Within DFT (r2SCAN), SrInRuO5 in Pna21 is found to have a site magnetic moment (max.) of 1.42 Bohr magnetons, a J_s of 0.00 T and an energy of the lowest non-ferromagnetic order relative to the ferromagnetic state of -17 meV per magnetic atom.
NiBe₃O in P-4m2, #115 was studied in DFT (r2SCAN) (remark: the magnetic order is undecided), where its site magnetic moment (max.) equals 0.35 Bohr magnetons, its J_s equals 0.13 T, its spin polarization ratio at the Fermi energy (absolute value) equals 49 % and its energy of the lowest non-ferromagnetic order relative to the ferromagnetic state equals -0.1 meV per magnetic atom.
Fe₂SBr₂ in C2/m, #12 was studied in r²SCAN+rVV10, where its site magnetic moment (max.) equals 3.54 Bohr magnetons, its J_s equals 0.00 T, its spin polarization ratio at the Fermi energy (absolute value) equals 0.00 % and its energy of the lowest non-ferromagnetic order relative to the ferromagnetic state equals -62 meV per magnetic atom.
Within DFT (r2SCAN), Fe₂Co₃Sn in C2/m, #12 is found to have a site magnetic moment (max.) of 2.79 Bohr magnetons, a J_s of 1.66 T and a spin polarization ratio at the Fermi energy (absolute value) of 53 %.
Within r²SCAN+rVV10, Sc₃Se₅ in C2/m, #12 is found to have a site magnetic moment (max.) of 0.36 Bohr magnetons, a J_s of 0.00 T and an energy of the lowest non-ferromagnetic order relative to the ferromagnetic state of -2 meV per magnetic atom.
KSrLaTi₂ReO₉ in P3m1, #156 was studied in r²SCAN+U, where its site magnetic moment (max.) equals 1.15 Bohr magnetons, its J_s equals 0.00 T and its energy of the lowest non-ferromagnetic order relative to the ferromagnetic state equals -146 meV per magnetic atom.
Hf₄CoPd₁₁ in C2/m, #12 was studied in DFT (r2SCAN) (remark: the magnetic order is undecided), where its site magnetic moment (max.) equals 1.45 Bohr magnetons, its J_s equals 0.04 T, its spin polarization ratio at the Fermi energy (absolute value) equals 43 % and its energy of the lowest non-ferromagnetic order relative to the ferromagnetic state equals 0.0 meV per magnetic atom.
Within r²SCAN+U, Fe3O2F5 in Cc is found to have a site magnetic moment (max.) of 3.99 Bohr magnetons, a J_s of 0.00 T and an energy of the lowest non-ferromagnetic order relative to the ferromagnetic state of -180 meV per magnetic atom.
Within DFT (r2SCAN), ZrVP in P-62m is found to have a site magnetic moment (max.) of 1.29 Bohr magnetons, a J_s of 0.34 T, a spin polarization ratio at the Fermi energy (absolute value) of 31 % and an energy of the lowest non-ferromagnetic order relative to the ferromagnetic state of 44 meV per magnetic atom.
Within DFT (r2SCAN), Y₃NiBS₇ in P6₃, #173 is found to have a site magnetic moment (max.) of 1.33 Bohr magnetons, a J_s of 0.00 T and an energy of the lowest non-ferromagnetic order relative to the ferromagnetic state of -57 meV per magnetic atom.
LaMnBi in P21/m was studied in r²SCAN+rVV10, where its site magnetic moment (max.) equals 4.05 Bohr magnetons, its J_s equals 0.00 T, its spin polarization ratio at the Fermi energy (absolute value) equals 0.00 % and its energy of the lowest non-ferromagnetic order relative to the ferromagnetic state equals -20.5 meV per magnetic atom.
Au₂RuMoO₆ in P3, #143 was studied in DFT (r2SCAN) (remark: the magnetic order is undecided), where its site magnetic moment (max.) equals 1.32 Bohr magnetons, its J_s equals 0.07 T, its spin polarization ratio at the Fermi energy (absolute value) equals 14 % and its energy of the lowest non-ferromagnetic order relative to the ferromagnetic state equals -35 meV per magnetic atom.
Within DFT (r2SCAN), Mn₃Ga₂Ge in Amm2, #38 (remark: the magnetic order is undecided) is found to have a site magnetic moment (max.) of 3.10 Bohr magnetons, a J_s of 0.00 T, a spin polarization ratio at the Fermi energy (absolute value) of 0.00 % and an energy of the lowest non-ferromagnetic order relative to the ferromagnetic state of -78 meV per magnetic atom.
Within DFT (r2SCAN), manganese ditelluride in Pnnm, #58 is found to have a site magnetic moment (max.) of 4.34 Bohr magnetons, a J_s of 0.00 T, a spin polarization ratio at the Fermi energy (absolute value) of 0.00 % and an energy of the lowest non-ferromagnetic order relative to the ferromagnetic state of -103.6 meV per magnetic atom. Experiment gives MnTe2 (cubic, Pa-3) an ordered moment of 5 μB (for Mn, 4.2 K).
Within r²SCAN+rVV10, Zn₂TiTe₄ in P4/mmm, #123 is found to have a site magnetic moment (max.) of 0.68 Bohr magnetons, a J_s of 0.05 T, a spin polarization ratio at the Fermi energy (absolute value) of 44 % and an energy of the lowest non-ferromagnetic order relative to the ferromagnetic state of 4 meV per magnetic atom.
Cr₃GeTe₃ in P6₃/m, #176 was studied in DFT (r2SCAN), where its site magnetic moment (max.) equals 3.13 Bohr magnetons, its J_s equals 0.00 T, its spin polarization ratio at the Fermi energy (absolute value) equals 0.00 % and its energy of the lowest non-ferromagnetic order relative to the ferromagnetic state equals -44 meV per magnetic atom.
HoMnPS in P-1, #2 was studied in r²SCAN+rVV10 (remark: 4f moments left out), where its site magnetic moment (max.) equals 4.05 Bohr magnetons, its J_s equals 0.00 T, its spin polarization ratio at the Fermi energy (absolute value) equals 0.00 % and its energy of the lowest non-ferromagnetic order relative to the ferromagnetic state equals -157 meV per magnetic atom.
Within DFT (r2SCAN), Ba₂TcO₃ in Immm, #71 is found to have a site magnetic moment (max.) of 1.62 Bohr magnetons, a J_s of 0.00 T, a spin polarization ratio at the Fermi energy (absolute value) of 0.00 % and an energy of the lowest non-ferromagnetic order relative to the ferromagnetic state of -166 meV per magnetic atom.
Within DFT (r2SCAN), iron mononitride in P4₂/mmc, #131 is found to have a site magnetic moment (max.) of 2.64 Bohr magnetons, a J_s of 0.00 T, a spin polarization ratio at the Fermi energy (absolute value) of 0.00 % and an energy of the lowest non-ferromagnetic order relative to the ferromagnetic state of -18 meV per magnetic atom.
Ni₂FeOsO₆ in R3, #146 was studied in r²SCAN+U, where its site magnetic moment (max.) equals 3.86 Bohr magnetons, its J_s equals 0.23 T and its energy of the lowest non-ferromagnetic order relative to the ferromagnetic state equals -10 meV per magnetic atom.
Fe₃B₂ in P4/mbm, #127 was studied in DFT (r2SCAN), where its site magnetic moment (max.) equals 2.67 Bohr magnetons, its J_s equals 1.90 T, its spin polarization ratio at the Fermi energy (absolute value) equals 32 % and its energy of the lowest non-ferromagnetic order relative to the ferromagnetic state equals 125 meV per magnetic atom.
Within DFT (r2SCAN), VNiSi₂ in P2₁/m, #11 is found to have a site magnetic moment (max.) of 0.85 Bohr magnetons, a J_s of 0.00 T, a spin polarization ratio at the Fermi energy (absolute value) of 0.00 % and an energy of the lowest non-ferromagnetic order relative to the ferromagnetic state of -8 meV per magnetic atom.
rhombohedral perovskite LaCuO₃ was studied in DFT (r2SCAN), where its site magnetic moment (max.) equals 0.71 Bohr magnetons, its J_s equals 0.00 T and its energy of the lowest non-ferromagnetic order relative to the ferromagnetic state equals -90 meV per magnetic atom.
AuIrO₄ in R-3, #148 was studied in DFT (r2SCAN), where its site magnetic moment (max.) equals 0.38 Bohr magnetons, its J_s equals 0.17 T, its spin polarization ratio at the Fermi energy (absolute value) equals 23 % and its energy of the lowest non-ferromagnetic order relative to the ferromagnetic state equals 6.3 meV per magnetic atom.